Simulation summary

formula & space group & system & functional & remark & result \\
\hline
Ni7In3(0 1 0) slab & C2/m & 5.7 Å thick film & r2SCAN & - & DOS near EF (about ±0.2 eV) 1.071 states/eV per atom \\
TaW2Mo & F-43m & neutral Mo vacancy, 32-atom cell & r²SCAN+D3(BJ)+SOC & - & DOS near EF (about ±0.4 eV) 0.524 states/eV per atom \\
La8Si5As & I-4 & neutral B interstitial, 28-atom cell, from the pure elements & optB88-vdW & doubtful: it includes the strain energy of another functional's geometry & formation energy 0.6 eV \\
Zr2Ta3Si4(0 1 0) slab & P21/c & 13.6 Å thick film & PBEsol & - & E_surf 2.8 J/m2 \\
Hf2NbSnS8 & P2/m & - & HSE06+D3(BJ) & doubtful: it includes the strain energy of another functional's geometry & formation energy per atom -1.3 eV/atom \\
Zr2TiGe2 & P4/mbm & - & SevenNet-0 (machine-learned potential) & - & formation energy per atom -0.8 eV/atom \\
Nb4Ir5Zn & P4/mmm & (101) surface, 8.5 Å film & r2SCAN & - & computed bandgap energy 0.0 eV \\
Zr3InN & Cmcm & phosphorus on the nitrogen site, on 1 of 6 sublattice sites & TM & doubtful: it includes the strain energy of another functional's geometry & substitutional energy 1.5 eV \\
Cd3Zn2S2Te3(1 0 0) slab & Imm2 & 8.6 Å thick film & HSE06 & - & electron affinity (EA) 3.7 eV \\
ordered Sn0.25Ge0.75(1 0 0) slab & P2/m & 20.5 Å thick hydrogen-passivated film & MS-B86bl & doubtful: it includes the strain energy of another functional's geometry & γ (relative to bulk and molecular H2) 0.246 J/m2 \\
NiV2S4 & C2/m & - & SevenNet-l3i5 (machine-learned potential) & - & formation energy per atom -0.8 eV/atom \\
Zr2N2S(11-20) slab & P-3m1 & 5.4 Å thick film & r2SCAN & - & E_surf 1.8 J/m2 \\
Mg5RhCu4 & P4/mmm & lithium on the magnesium site (site 2 of 3), on 1 of 20 sublattice sites & r²SCAN+rVV10 & - & DOS near EF (about ±0.4 eV) 0.289 states/eV per atom \\
Ir3Rh2Cu2 & Imm2 & - & PET-OMAD-S (machine-learned potential) & - & B0 278 GPa \\
Nb3Rh(1 1 0) slab & Fm-3m & 6.8 Å thick film & r²SCAN+SOC & - & E_surf 2.4 J/m2 \\
LuBiO4 & C2/c & - & HSE06 & - & computed bandgap energy 2.3 eV \\